Calculated properties

NaKRb2Cs2As2 [No. 156]
functional: DFT-r2SCAN
volume: 40.5 Å³ per atom

Zn2Pt2Ti [No. 12]
functional: DFT-PBEsol
density of states within about 0.2 eV of the Fermi level: 0.557 states/eV per atom

Sn5Ge6C [No. 8]
functional: DFT-r2SCAN
lattice constant a: 15.51 Å
lattice constant b: 4.123 Å
lattice constant c: 9.903 Å

VTi5C3 [No. 65]
functional: DFT (LDA)
density of states within about 0.4 eV of the Fermi level: 0.676 states/eV per atom

Pb2SeTe(100) [No. 31], thickness t = 6.8 Å
functional: DFT-PBEsol
electron affinity: 4.08 eV

calcium metaniobate [No. 12]
functional: DFT-PBEsol
mean electron mass: 1.17 electron masses

Pb7F12Br2 [No. 174], Bi-on-Pb substitution (4-fold site), 1 of 14 replaced
functional: PET-MAD-S 1.6 (machine-learned potential)
remark: doubtful: the cell's symmetry or starting geometry may have kept it from a lower structure
substitution energy: 1.61 eV

BiAlS2(11-20) [No. 166], thickness t = 7.0 Å
functional: rev-vdW-DF2
ionization potential: 4.76 eV

NiRhInCo5 [No. 6]
functional: SOGGA
net moment: 1.12 μB per atom

pyrite-type GeN2 [Pa-3]
functional: DFT-HSE06
computed band gap: 3.95 eV

HfMnMgSe4 [No. 74], neutral Mn-site vacancy, 28 atoms/cell
functional: PBEsol+DMFT
largest lasting moment of a d shell in the paramagnet: 4.444 μB
largest instantaneous moment of a d shell: 4.494 μB

IrTaSi [No. 11], Bi-on-Si substitution (next to 5 Ir and 4 Ta), 1 of 12 replaced
functional: OFR2
density of states within about 0.4 eV of the Fermi level: 0.392 states/eV per atom